{"compound": "α-aluminium oxide", "space_group": "R3̄c, No. 167", "system": "Cl-vacancy pair (Cl_O–v_O), charge 0, spin 1/2, about C1 symmetry, nucleus: Al with 5 O at 1.86 to 2.05 Å, 2.43 Å from the atom with the most spin", "method": "DD-PBE0 on HSE06 geometries", "remark": "the isotropic part lacks core polarization", "²⁷Al isotropic hyperfine coupling constant [MHz]": 543, "axial part b of the aluminum-27 hyperfine interaction (A∥ = A_iso + 2b) [MHz]": 22.9}
{"compound": "SiO₂(101) surface (α-cristobalite) bearing 4.9 OH/nm² as single silanols", "system": "reaction O-SiH2(NEt2)* + NH3 → O-SiH2(NH2)* + HNEt2 (co-reactant's ligand exchange; following O-H* + SiH2(NEt2)2 → O-SiH2(NEt2)* + HNEt2; the grafted Si is bonded to one O of the surface), 1.63 nm² cell", "method": "r2SCAN+rVV10", "remark": "this method missed its lab check on barriers; a higher saddle may lie on the way; the saddle covers only part of the step", "transition-state energy relative to the adsorbed state [eV]": 0.60, "ΔE‡ measured from the infinitely separated reactants [eV]": 0.03, "ΔE‡_rev (adsorbed products) [eV]": 0.43, "overall kinetic barrier for reaction and desorption (largest cumulative climb between any state and a later one) [eV]": 0.67}
{"compound": "wurtzite GaN with Be on 8.33% of the cation sites and O on 8.33% of the anion sites", "system": "stress-free, one quasi-random Ga44Be4N44O4 cell", "method": "r2SCAN+rVV10", "remark": "this method missed its lab check", "ε_∞ perpendicular to c": 5.17, "ε_∞,∥": 5.32}
{"compound": "bare (1̄11) surface of monoclinic HfO₂", "system": "reaction MoO2Cl2 → MoO2Cl* + Cl* (dissociative adsorption), 1.31 nm² cell", "method": "RPBE//r2SCAN+rVV10", "remark": "not checked against measurements", "E_ads of the unreacted molecule (negative = bound) [eV]": -0.75, "energy of reaction, from isolated reactants to product [eV]": -0.85, "reaction energy for the lowest-energy site found, from separated reactants to product [eV]": -0.84}
{"compound": "the reaction MoHCp(CO)3* + H* → MoH(CO)3* + CpH* on Mo(110)", "method": "rev-vdW-DF2", "remark": "this method puts whole depositions too far uphill", "energy change of the surface reaction, each species adsorbed on its own [eV]": 0.47}
{"compound": "melt-quenched amorphous InGaZnO₄ (quench rate 270 K/ps)", "system": "O atom (bonded to 1 Ga and 2 Zn; 3.46 Å from the defect) at an O vacancy (charge +2; the missing O was bonded to 3 In and 1 Zn; nearest metals In at 1.8 Å, Zn at 2.2 Å, In at 2.4 Å, In at 2.6 Å and Zn at 3.3 Å)", "method": "HSE06 on r2SCAN geometries", "remark": "such values missed their lab check; a learned potential made the glass; includes a lasting rearrangement of the glass", "¹⁷O quadrupole coupling constant (C_Q) [MHz]": 5.13}
{"compound": "MgO (magnesia)", "system": "As substituting for Mg (As_Mg), charge +1, no free-carrier scattering, 1e20 defects/cm³", "method": "HSE06 (partly with r2SCAN force constants) + T-matrix and Boltzmann transport", "remark": "the same calculation in r2SCAN missed its lab check on dopants that give free carriers; the defect's scattering is probably a little low", "lattice thermal conductivity suppression (1 − κ_L/κ_L,0) at 300 K [%]": 19, "excess thermal resistivity at 300 K [m K/kW]": 4.3}
{"compound": "3C-SiC", "space_group": "F-43m", "system": "O on C's site, 3C polytype, charge +1, spin 1/2, about Td symmetry, nucleus: Si with 4 C at 1.87 to 1.89 Å, 3.09 Å from the atom with the most spin, mean of 12 alike", "method": "PBEsol on HSE06 geometries", "remark": "the cell is far too small for this state", "spin density integrated over the atom's Voronoi cell [electrons]": 0.009}
{"compound": "S solute at the Σ9(114)[11̄0] STGB in fcc Cu", "system": "one solute atom per 1.08 nm²", "method": "DFT-r2SCAN", "remark": "not checked against measurements", "free surface segregation energy E_seg (bulk Cu substitutional reference, most stable site on either fracture surface, exothermic negative) [eV]": -2.55}
{"compound": "single Co adatom on the Ru_0.75In_0.25 top layer of Ru(0001)", "method": "transition-state theory on RPBE with PBEsol's prefactor", "remark": "not checked against measurements; the added element's arrangement is assumed", "Γ_hop per path in the easiest direction at 25 °C [s⁻¹]": 0.00024, "Γ_hop per path in the easiest direction at 100 °C [s⁻¹]": 0.43, "Γ_hop per path in the easiest direction at 250 °C [s⁻¹]": 2200, "Γ_hop per path in the easiest direction at 400 °C [s⁻¹]": 250000}
{"compound": "the gas-phase dissociative ionization e⁻ + SnH(OMe) → SnH + OCH3⁺ (rearranged) + 2 e⁻", "method": "B2GP-PLYP-D3(BJ)//ωB97X-D3(BJ)", "remark": "not checked against measurements", "thermodynamic energy threshold E_thr at 0 K [eV]": 10.50}
{"compound": "gaseous bis(acetylacetonato)platinum (Pt(acac)2)", "system": "C atom (bonded to 3 H and C; one of 4 alike), isolated molecule", "method": "r2SCAN on r2SCAN+rVV10 geometries", "ground-state partial charge on C from Bader analysis [e]": -0.04, "C Bader charge (core-hole state, incl. hole charge) [e]": -1.12}
{"compound": "GaN (gallium(III) nitride)", "system": "Fe-H pair (Fe_Ga–Hᵢ), charge +1, C3v symmetry, local vibrational mode: the 3rd highest of 3, mostly of atoms other than the defect's H, in a phonon gap", "method": "DFT-r2SCAN", "remark": "its lab check passed, but had no case like this", "harmonic frequency ω [cm⁻¹]": 477, "harmonic LVM frequency ω after D-for-H substitution at the defect [cm⁻¹]": 468, "harmonic vibrational frequency with one ¹⁴N atom 1.02 Å from the defect's H replaced by ¹⁵N [cm⁻¹]": 468}
{"compound": "otherwise pristine 2×1-reconstructed silicon (001) surface", "system": "band of the Si-H stretch of SiH bonded to three Si (one mode per cell) at the reacting site before the step Cl* + H* → HCl(g) (at the two atoms of one dimer (Si-Cl and Si-H)), 2.4 nm² cell", "method": "DFT-PBEsol", "harmonic frequency ω [cm⁻¹]": 2107}
{"compound": "non-defect Ga-O bond near the interface of a-InGa₃Zn₂O₈ covered by a-Al₂O₃", "system": "0.9 Å into the amorphous InGa3Zn2O8 from interface 2, total charge 0, reaction: Ga-O + H2 → Ga-H + H-O", "method": "r2SCAN+rVV10", "remark": "one path at one site in one model; not checked against measurements", "initial-state energy relative to the isolated neutral site and gas-phase H₂ [eV]": 0.43, "apparent reaction barrier measured from the isolated neutral site and gaseous H₂ [eV]": 1.40, "E_FS − E(site⁰) − E(H₂, gas) [eV]": 1.11}